Q: What does r²SCAN give for RhPdO2 delafossite(10-10) surface (thickness t = 4.4 Å)?
A: The average nearest-neighbor distance is 1.948 angstrom, the slab thickness d between the centres of the outermost atoms is 4.091 angstrom and the minimum distance between any two atoms is 1.853 angstrom.

Q: What does GGA-PBEsol give for the (110) surface of Zr3Mn2Au in P4/mmm (8.9 Å film)?
A: The average nearest-neighbor distance is 2.667 angstrom, the slab thickness d between the centres of the outermost atoms is 6.822 angstrom and the minimum distance between any two atoms is 2.565 angstrom.

Q: What does r²SCAN give for monoclinic Sc5SiS5(100) surface in C2/m (thickness t = 16.5 Å)?
A: The average nearest-neighbor distance is 2.555 angstrom, the slab thickness d between the centres of the outermost atoms is 15.18 angstrom and the minimum distance between any two atoms is 2.455 angstrom.

Q: What does HSE give for orthorhombic Cd2HgTe3(100) surface in Cmc2_1 (thickness t = 13.8 Å)?
A: The average nearest-neighbor distance is 2.797 angstrom, the slab thickness d between the centres of the outermost atoms is 12.00 angstrom and the minimum distance between any two atoms is 2.768 angstrom.

Q: What does r²SCAN give for tetragonal Ag2CdSiS4(100) surface in I-42m (thickness t = 8.3 Å)?
A: The average nearest-neighbor distance is 2.245 angstrom, the slab thickness d between the centres of the outermost atoms is 8.589 angstrom and the minimum distance between any two atoms is 2.087 angstrom.

Q: What does r²SCAN give for tetragonal ScSbTe(100) surface in I4/mmm (thickness t = 8.3 Å)?
A: The average nearest-neighbor distance is 2.870 angstrom, the slab thickness d between the centres of the outermost atoms is 6.935 angstrom and the minimum distance between any two atoms is 2.836 angstrom.

Q: What does r²SCAN give for the (001) surface of V3SiC in Pnma (16.7 Å film)?
A: The average nearest-neighbor distance is 2.082 angstrom, the slab thickness d between the centres of the outermost atoms is 15.47 angstrom and the minimum distance between any two atoms is 1.915 angstrom.

Q: What does r²SCAN give for tetragonal Ba2SnBi2(100) surface in P4/mbm (thickness t = 16.8 Å)?
A: The average nearest-neighbor distance is 3.259 angstrom, the slab thickness d between the centres of the outermost atoms is 16.58 angstrom and the minimum distance between any two atoms is 2.960 angstrom.

Q: What does r²SCAN+D3(BJ) give for a two-dimensional structure of monoclinic TaSn3SSe7 in Pm (1L nanosheet)?
A: The average nearest-neighbor distance is 2.628 angstrom, the thickness between the outermost atoms is 3.243 angstrom, the a is 3.719 angstrom and the b-axis lattice constant is 13.35 angstrom.

Task: estimate the r²SCAN result for the (100) surface of Ag7Cu2 in C2/m (8.6 Å film).
Answer: average nearest-neighbor distance 2.698 angstrom, slab thickness d between the centres of the outermost atoms 7.278 angstrom and minimum distance between any two atoms 2.472 angstrom

Q: What does r²SCAN give for trigonal RuIr(10-10) surface in P-3m1 (thickness t = 4.7 Å)?
A: The average nearest-neighbor distance is 2.606 angstrom, the slab thickness d between the centres of the outermost atoms is 2.832 angstrom and the minimum distance between any two atoms is 2.585 angstrom.

Task: estimate the r²SCAN result for tetragonal Ru2ZnO6(100) surface in P4_2/mnm (thickness t = 9.1 Å).
Answer: average nearest-neighbor distance 1.876 angstrom, slab thickness d between the centres of the outermost atoms 9.046 angstrom and minimum distance between any two atoms 1.760 angstrom

Q: What does r²SCAN give for rhombohedral Hf2TiNbN4(11-20) surface in R3m (thickness t = 4.7 Å)?
A: The average nearest-neighbor distance is 2.088 angstrom, the slab thickness d between the centres of the outermost atoms is 3.332 angstrom and the minimum distance between any two atoms is 1.986 angstrom.

Q: What does r²SCAN+D3(BJ) give for a two-dimensional structure of monoclinic Sn3S4Se2 in C2/m (1L nanosheet)?
A: The average nearest-neighbor distance is 2.595 angstrom, the thickness between the outermost atoms is 3.248 angstrom, the a is 3.713 angstrom and the b-axis lattice constant is 19.26 angstrom.

Q: What does r²SCAN give for tetragonal Pt7ZnSi2(100) surface in I4/mmm (thickness t = 5.9 Å)?
A: The average nearest-neighbor distance is 2.468 angstrom, the slab thickness d between the centres of the outermost atoms is 4.024 angstrom and the minimum distance between any two atoms is 2.368 angstrom.

Q: What does r²SCAN+D3(BJ) give for a two-dimensional structure of triclinic ZnBi2F12 in P-1 (2 ML)?
A: The average nearest-neighbor distance is 1.989 angstrom, the thickness between the outermost atoms is 15.98 angstrom and the average interlayer spacing is 8.333 angstrom.